DFT results

Task: estimate the DFT-LDA result for polar orthorhombic (Pca21) Hf0.5Zr0.5O2 with Sr on 6.25% of the cation sites and Nb on 12.5% of the cation sites (stress-free, one quasi-random Hf13Zr13Nb4Sr2O64 cell, uniform polarization reversal through the tetragonal structure) (remark: not checked against measurements; probably an upper bound).
Answer: energy barrier to polarisation reversal, ΔEb 38.3 meV per formula unit

Q: What does r2SCAN+rVV10 give for Be/Ti co-substituted wurtzite AlN with cation-site fractions of 4.17% Be and 4.17% Ti (stress-free, one quasi-random Al44Be2Ti2N48 cell, uniform polarization reversal through the layered hexagonal structure) (remark: not checked against measurements)?
A: The energy barrier to polarisation reversal, ΔEb is 196.0 meV per formula unit, the energy of the switched state relative to the initial state, with the dopant sites unchanged is -0.1 meV per formula unit and the Ps along c (ΔP/2) is 134.1 μC/cm².

Q: What does DFT-LDA give for polar o-Hf0.5Zr0.5O2 with 3.12% of the cations replaced by Sr and 1.56% of the O sites left vacant as compensation ((001) film at +3% biaxial strain, one quasi-random Zr16Hf15SrO63 cell, lowest unconstrained path found for polarization reversal in 32 formula units) (remark: not checked against measurements; the path passes a structure below both polar states; its saddle is one of uniform reversal)?
A: The energy barrier to polarisation reversal, ΔEb is 13.2 meV per formula unit.

Q: What does DFT-LDA give for wurtzite ZnO alloyed with Ca at 25% of the cation sites ((0001) film at -3% biaxial strain, one quasi-random Zn36Ca12O48 cell, lowest unconstrained path found for polarization reversal in 48 formula units) (remark: not checked against measurements)?
A: The energy barrier to polarisation reversal, ΔEb is 54.5 meV per formula unit.

Task: estimate the GGA-PBEsol result for Mg/Ta co-substituted wurtzite AlN with cation-site fractions of 25% Mg and 12.5% Ta ((0001) film at -3% biaxial strain, one quasi-random Al30Mg12Ta6N48 cell, lowest unconstrained path found for polarization reversal in 48 formula units) (remark: not checked against measurements).
Answer: energy barrier to polarisation reversal, ΔEb 72.5 meV per formula unit

Task: estimate the HSE06 on r2SCAN+rVV10 geometries result for wurtzite GaN with Sr on 16.7% of the cation sites and Ge on 16.7% of the cation sites (stress-free, one quasi-random Ga32Sr8Ge8N48 cell, lowest unconstrained path found for polarization reversal in 48 formula units) (remark: not checked against measurements).
Answer: energy barrier to polarisation reversal, ΔEb 67.6 meV per formula unit

Task: estimate the HSE06 on r2SCAN+rVV10 geometries result for polar o-ZrO2 with 6.25% of the cations replaced by Ga and 1.56% of the O sites left vacant as compensation ((001) film at 0% biaxial strain, one quasi-random Zr30Ga2O63 cell, uniform polarization reversal with the polar and spacer layers swapping roles) (remark: not checked against measurements).
Answer: energy barrier to polarisation reversal, ΔEb 23.4 meV per formula unit

Q: What does r2SCAN+rVV10 give for polar orthorhombic (Pca21) HfO2 with Al on 6.25% of the cation sites and Nb on 6.25% of the cation sites ((001) film at -2% biaxial strain, one quasi-random Hf28Al2Nb2O64 cell, uniform polarization reversal with oxygen crossing the cation planes, through Pbcm) (remark: not checked against measurements)?
A: The energy barrier to polarisation reversal, ΔEb is 138.1 meV per formula unit, the energy of the switched state relative to the initial state, with the dopant sites unchanged is 1.4 meV per formula unit and the Ps along c (ΔP/2) is 70.9 μC/cm².

Task: estimate the HSE06 on r2SCAN+rVV10 geometries result for polar o-Hf0.5Zr0.5O2 with 6.25% of the cations replaced by Lu and 1.56% of the O sites left vacant as compensation ((001) film at -2% biaxial strain, one quasi-random Hf15Zr15Lu2O63 cell, uniform polarization reversal through the tetragonal structure) (remark: not checked against measurements).
Answer: energy barrier to polarisation reversal, ΔEb 42.1 meV per formula unit

Q: What does DFT-LDA give for polar orthorhombic (Pca21) Hf0.5Zr0.5O2 with Mg on 6.25% of the cation sites and compensating vacancies on 3.12% of the O sites ((001) film at +2% biaxial strain, one quasi-random Hf15Zr15Mg2O62 cell, uniform polarization reversal with the polar and spacer layers swapping roles) (remark: not checked against measurements)?
A: The energy barrier to polarisation reversal, ΔEb is 42.4 meV per formula unit, the energy of the switched state relative to the initial state, with the dopant sites unchanged is 30.9 meV per formula unit and the Ps along c (ΔP/2) is 43.8 μC/cm².

Q: What does HSE06 on r2SCAN+rVV10 geometries give for polar orthorhombic (Pca21) ZrO2 with Ge on 3.12% of the cation sites and Sn on 3.12% of the cation sites (stress-free, one quasi-random Zr30GeSnO64 cell, lowest unconstrained path found for polarization reversal in 32 formula units) (remark: not checked against measurements)?
A: The energy barrier to polarisation reversal, ΔEb is 11.7 meV per formula unit.

Q: What does r2SCAN meta-GGA give for wurtzite GaN with Lu on 33.3% of the cation sites ((0001) film at -2% biaxial strain, one quasi-random Ga32Lu16N48 cell, uniform polarization reversal through the layered hexagonal structure) (remark: not checked against measurements)?
A: The energy barrier to polarisation reversal, ΔEb is 434.6 meV per formula unit, the energy of the switched state relative to the initial state, with the dopant sites unchanged is 2.2 meV per formula unit and the Ps along c (ΔP/2) is 121.1 μC/cm².

Q: What does DFT-LDA give for Be/Sn co-substituted wurtzite AlN with cation-site fractions of 8.33% Be and 8.33% Sn (stress-free, one quasi-random Al40Be4Sn4N48 cell, lowest unconstrained path found for polarization reversal in 48 formula units) (remark: not checked against measurements)?
A: The energy barrier to polarisation reversal, ΔEb is 86.8 meV per formula unit.

Q: What does DFT-LDA give for wurtzite AlN with Li on 12.5% of the cation sites and Si on 25% of the cation sites (stress-free, one quasi-random Al30Si12Li6N48 cell, uniform polarization reversal through the layered hexagonal structure) (remark: not checked against measurements)?
A: The energy barrier to polarisation reversal, ΔEb is 185.7 meV per formula unit, the energy of the switched state relative to the initial state, with the dopant sites unchanged is -0.6 meV per formula unit and the Ps along c (ΔP/2) is 140.6 μC/cm².

Task: estimate the HSE06 on r2SCAN+rVV10 geometries result for nitrogen-doped polar orthorhombic HfO2 (space group Pca2_1), N on 3.12% of anion sites, compensating V_O on 1.56% of O sites ((111) film at -2% biaxial strain, Hf32O61N2 cell, uniform polarization reversal with the polar and spacer layers swapping roles) (remark: not checked against measurements).
Answer: energy barrier to polarisation reversal, ΔEb 65.8 meV per formula unit

Q: What does DFT-LDA give for wurtzite AlN with Zr on 6.25% of the cation sites and compensating vacancies on 2.08% of the cation sites ((0001) film at 0% biaxial strain, one quasi-random Al44Zr3N48 cell, uniform polarization reversal through the layered hexagonal structure) (remark: not checked against measurements)?
A: The energy barrier to polarisation reversal, ΔEb is 296.7 meV per formula unit, the energy of the switched state relative to the initial state, with the dopant sites unchanged is 0.1 meV per formula unit and the Ps along c (ΔP/2) is 125.9 μC/cm².

Q: What does HSE06 on r2SCAN+rVV10 geometries give for Ca/Zr co-substituted wurtzite AlN with cation-site fractions of 8.33% Ca and 8.33% Zr ((0001) film at 0% biaxial strain, one quasi-random Al40Ca4Zr4N48 cell, uniform polarization reversal through the layered hexagonal structure) (remark: not checked against measurements)?
A: The energy barrier to polarisation reversal, ΔEb is 357.6 meV per formula unit.

Task: estimate the r2SCAN meta-GGA result for polar orthorhombic (space group No. 29) HfO2 co-substituted with La (3.12% of cation sites) and Y (3.12% of cation sites) plus compensating O-site vacancies (1.56% of O sites) (stress-free, one quasi-random Hf30LaYO63 cell, uniform polarization reversal through the tetragonal structure) (remark: not checked against measurements; the tetragonal structure is distorted).
Answer: energy barrier to polarisation reversal, ΔEb 65.8 meV per formula unit, energy of the switched state relative to the initial state, with the dopant sites unchanged 30.3 meV per formula unit and Ps along c (ΔP/2) 47.0 μC/cm²

Q: What does r2SCAN meta-GGA give for wurtzite GaN alloyed with In at 8.33% of the cation sites ((0001) film at +1% biaxial strain, one quasi-random Ga44In4N48 cell, lowest unconstrained path found for polarization reversal in 48 formula units) (remark: not checked against measurements)?
A: The energy barrier to polarisation reversal, ΔEb is 106.4 meV per formula unit.

Q: What does GGA-PBEsol give for wurtzite GaN with Mg on 16.7% of the cation sites and Ti on 16.7% of the cation sites ((0001) film at +2% biaxial strain, one quasi-random Ga32Mg8Ti8N48 cell, lowest unconstrained path found for polarization reversal in 48 formula units) (remark: not checked against measurements)?
A: The energy barrier to polarisation reversal, ΔEb is 71.1 meV per formula unit.

Task: estimate the HSE06 on r2SCAN+rVV10 geometries result for wurtzite AlN co-doped with 25% Mg and 25% Zr on the cation sublattice, with the dopants filling adjacent basal planes one after another (stress-free, Al24Mg12Zr12N48 cell, uniform polarization reversal through the layered hexagonal structure) (remark: not checked against measurements).
Answer: energy barrier to polarisation reversal, ΔEb 49.5 meV per formula unit

Q: What does HSE06 on r2SCAN+rVV10 geometries give for wurtzite GaN with Mg on 16.7% of the cation sites and Zr on 16.7% of the cation sites ((0001) film at 0% biaxial strain, one quasi-random Ga32Mg8Zr8N48 cell, lowest unconstrained path found for polarization reversal in 48 formula units) (remark: not checked against measurements)?
A: The energy barrier to polarisation reversal, ΔEb is 83.8 meV per formula unit.

Task: estimate the GGA-PBEsol result for Hf0.5Zr0.5O2 in the polar orthorhombic Pca2_1 structure with S substituted on 1.56% of the anion sites (stress-free, one quasi-random Hf16Zr16O63S cell, uniform polarization reversal with oxygen crossing the cation planes, through Pbcm) (remark: not checked against measurements).
Answer: energy barrier to polarisation reversal, ΔEb 135.3 meV per formula unit, energy of the switched state relative to the initial state, with the dopant sites unchanged 0.7 meV per formula unit and Ps along c (ΔP/2) 64.0 μC/cm²

Q: What does GGA-PBEsol give for polar orthorhombic (Pca21) Hf0.25Zr0.75O2 with Sc on 6.25% of the cation sites and compensating vacancies on 1.56% of the O sites (stress-free, one quasi-random Zr23Hf7Sc2O63 cell, uniform polarization reversal with the polar and spacer layers swapping roles) (remark: not checked against measurements)?
A: The energy barrier to polarisation reversal, ΔEb is 40.4 meV per formula unit, the energy of the switched state relative to the initial state, with the dopant sites unchanged is 13.4 meV per formula unit and the Ps along c (ΔP/2) is 50.2 μC/cm².